Calculated properties

Within vdW-DF-cx, neutral tantalum on the molybdenum site in Mo2Ta (I4/mmm, #139) (27-atom cell) is found to have a density of electronic states g(E) within roughly 0.4 eV on either side of the Fermi level of 0.508 states/eV per atom. Within BEEF-vdW, a phosphorus atom occupying an oxygen lattice site (next to 2 Al and 2 Mg) in calcium titanate-type magnesium aluminate (1 in 40) is found to have a calculated energy gap between occupied and unoccupied states of 1.178 eV.